Computed values

Calculations on a Zn atom (neighbours O at 1.87, 1.90, 1.96 and 2.12 Å; H at 1.79 Å; nearest metal In at 3.06 Å; 1.79 Å from the defect) at interstitial H (charge 0; as H on metal; nearest metals Zn at 1.8 Å, In at 2.1 Å, In at 2.7 Å, Ga at 3.2 Å and In at 3.5 Å) in amorphous InGaZnO4 generated with a cooling rate of 270 K/ps with LAK on r2SCAN geometries (remark: a learned potential made the glass; the structure isn't a minimum in HSE06; the isotropic part lacks core polarization; this form is never the stable one in HSE06) yield a ⁶⁷Zn Fermi contact coupling constant of -59.0 MHz, a ⁶⁷Zn hyperfine principal value (smallest in magnitude) of -42.8 MHz, an intermediate-magnitude principal value of the ⁶⁷Zn hyperfine tensor of -53.6 MHz and a principal ⁶⁷Zn hyperfine coupling constant of largest magnitude of -80.6 MHz.